| Crystal | Symmetry | Case | Method | Remark | Result |
|---|---|---|---|---|---|
| clean adatom-covered Si(111)-(2×2) surface | - | reaction GeH3SiH3(g) → GeH2SiH3* + H* (dissociative adsorption; GeH2SiH3 goes to the Si adatom and H to the Si rest atom) at an adatom and the nearest rest atom (bare Si and bare Si), surface supercell of 1.54 nm² | RPBE//r²SCAN+rVV10 | not checked against measurements | E_ads before reaction (negative = bound) 0.17 eV; energy of reaction, from isolated reactants to product -1.50 eV |
| amorphous indium zinc oxide with an atomic In:Zn ratio of 1:1 | - | In atom (bonded to 5 O; 3.96 Å from the defect) at an O vacancy with one H 2.3 Å away (charge -1; as H on metal; the missing O was bonded to 1 In and 3 Zn; the metals nearest to the vacant site are In at 1.9 Å, Zn at 2.0 Å, Zn at 2.2 Å, Zn at 2.2 Å and In at 3.0 Å) | r2SCAN meta-GGA | such values missed their lab check, which had only other elements; a learned potential made the glass; it may ionize in a larger cell; metals trap two of the electrons, and in HSE06 such forms are almost never as stable as charge +1 | ¹¹⁵In nuclear quadrupole coupling constant (C_Q) -162 MHz; asymmetry parameter η of the electric field gradient tensor 0.37 |
| HfZrO₄ | Pc | gallium on the hafnium site next to an oxygen vacancy, O site, 2 Hf + 1 Zr neighbours at a mean 2.11 Å, net moment 1 μB at charge -2 and 0 μB at charge -3 | HSE06 hybrid DFT | it has rearranged away from the named sites; the host also self-traps holes; such values missed their lab check | FWHM at 0 K of the luminescence from hole capture by a centre of charge -3 0.45 eV |
| bare Rh(111) substrate | - | ordered monolayer of the phosphonic acid C4H11O3P (R-PO(OH)2 → RPO3H* + ½ H2, R = butyl), 3.22 molecules per square nanometre, with 1 in the computational cell | optB88-vdW on rev-vdW-DF2 geometries | this kind of calculation missed its lab check; such changes were mostly too negative; noisy by about 0.05 eV | change in work function after coating (Δφ) -1.31 eV |